Calculated properties

[Cr(C2H6NO)(H2O)4]²⁺ in aqueous solution (octahedral, quartet, ligand bound by 1 alcohol O and 1 amine N; ligand, in any protonation state: ethanolamine) was studied in B3LYP-D4/C-PCM with 12 explicit outer waters, where its mean bond length from Cr to the ligand's alcohol O equals 1.919 Å, its mean bond length from Cr to the ligand's amine N equals 2.061 Å, its mean bond length from Cr to water equals 2.030 Å, its number of hydrogen bonds donated to the outer waters equals 9 and its number of hydrogen bonds accepted from the outer waters equals 3.